First-principles data

orthorhombic Nb4Au [Fmmm, No. 69] was studied in DFT (r2SCAN), where its energy of formation equals -0.08 eV/atom.

Within DFT (r2SCAN), trigonal Nb7S8 [P3m1, No. 156] is found to have a volume of 16.9 Å³/atom.

Within DFT (r2SCAN), a hexagonal ScPtCd(30-32) slab [P-62m, No. 189] is found to have a surface energy of 1.16 J/m2.

Within DFT (r2SCAN), triclinic Be8Al8MoSi7N24 [P1, No. 1] is found to have an energy of formation of -1.35 eV/atom.